Formula	Symmetry	System	Theory	Remark	Result
WY6O12	R-3, No. 148	F on the O site (F_O), Wyckoff position 18f (0.03, 0.22, 0.4)	HSE06	-	donor level (+/0) above Ev 3.55 eV; donor level (+/0) below Ec 0.98 eV
Ag2Al2TeS3	C2	S on Al's site	r2SCAN with HSE06 band edges	further charges may be stable	acceptor level (0/-) above Ev 1.04 eV; acceptor level (0/-) below Ec 1.55 eV; transition level (-/3-) above Ev 2.12 eV; transition level (-/3-) below Ec 0.47 eV
Mg2BrCl3	R-3m, No. 166	Al on the Mg site (Al_Mg), Wyckoff 9e, x = 0.5, y = 0, z = 0	r2SCAN+rVV10 with HSE06 band edges	-	donor level (+/0) above Ev 4.89 eV; donor level (+/0) below Ec 1.63 eV; acceptor level (0/-) above Ev 5.01 eV; acceptor level (0/-) below Ec 1.51 eV
Mg4CdS5	I-4m2	N on S's site, site 4f at 0 0.5 0.65	HSE06	-	triple donor level (3+/2+) above Ev 0.29 eV; triple donor level (3+/2+) below Ec 3.45 eV; double donor level (2+/+) above Ev 0.52 eV; double donor level (2+/+) below Ec 3.22 eV; donor level (+/0) above Ev 0.76 eV; donor level (+/0) below Ec 2.98 eV
2H-AlN	-	pair made of Zr on the Al site and Ge on the Al site (Zr_Al–Ge_Al)	r2SCAN	the host may rearrange around Ge_Al–Zr_Al(-2)	double acceptor level (-/2-) above Ev 4.71 eV
HgCuAgSiS4	I-4, No. 82	Hg-on-Ag antisite (Hg_Ag)	r2SCAN with HSE06 band edges	-	donor level (+/0) above Ev 1.45 eV; donor level (+/0) below Ec 0.01 eV
Si-I	-	pair made of the vacancy and a substitutional Al atom (V_Si–Al_Si)	r2SCAN	at or just beyond a band edge in HSE06	triple acceptor level (2-/3-) above Ev 0.97 eV
AlLu3O6	Cmc21, No. 36	Cl on the O site (Cl_O), Wyckoff site 4a, x = 0, y = 0.46, z = 0.71	HSE06	-	donor level (+/0) above Ev 5.15 eV; donor level (+/0) below Ec 0.64 eV; acceptor level (0/-) above Ev 5.26 eV; acceptor level (0/-) below Ec 0.53 eV
BaSiN2	Cmce, No. 64	Si-on-N antisite (Si_N), Wyckoff position 8f (0, 0.1, 0.42)	HSE06	further charges may be stable	transition level (3+/0) above Ev 1.00 eV; transition level (3+/0) below Ec 3.12 eV; acceptor level (0/-) above Ev 1.99 eV; acceptor level (0/-) below Ec 2.13 eV
Mg2GeSe4	Pnma	Se vacancy, site 8d at 0.17 0.52 0.25	DD-RSH-CAM	further charges may be stable	double donor level (2+/+) above Ev 1.10 eV; double donor level (2+/+) below Ec 1.82 eV; donor level (+/0) above Ev 1.13 eV; donor level (+/0) below Ec 1.79 eV
Cu3Ga3Te4Se2	C2	Cu on Ga's site, site 4c at 0.21 0.99 0.47	r2SCAN+rVV10 with HSE06 band edges	-	acceptor level (0/-) above Ev 0.07 eV; acceptor level (0/-) below Ec 1.24 eV; double acceptor level (-/2-) above Ev 0.31 eV; double acceptor level (-/2-) below Ec 1.00 eV
InGaZnO4	P2/m	Sn on Ga's site next to a vacancy of In, an ordered alloy	PBE0	Sn_Ga–v_In(-1) can rearrange into a lower defect; Sn_Ga–v_In(-2) can rearrange into a lower defect; Sn_Ga–v_In can rearrange into a lower defect	double acceptor level (-/2-) above Ev 1.59 eV
V2O5	C2/m, No. 12	O monovacancy (v_O), 4i position, fractional coordinates 0.15, 0, 0.48	r2SCAN+rVV10 with HSE06 band edges	further charges may be stable	double donor level (2+/+) above Ev 2.52 eV; double donor level (2+/+) below Ec 0.61 eV
C	Fd-3m	B on C's site next to a vacancy of C	r2SCAN	B_C–v_C(-3) may not be converged	triple acceptor level (2-/3-) above Ev 4.58 eV
SnAg2Se2S	Cmc21, No. 36	F on the Se site (F_Se)	r2SCAN+rVV10 with HSE06 band edges	-	transition level (+/-) above Ev 0.63 eV; transition level (+/-) below Ec 0.18 eV
Cu2SrGeSe4	Ama2, No. 40	Co on the Cu site (Co_Cu)	r2SCAN with HSE06 band edges	further charges may be stable	donor level (+/0) above Ev 0.75 eV; donor level (+/0) below Ec 0.95 eV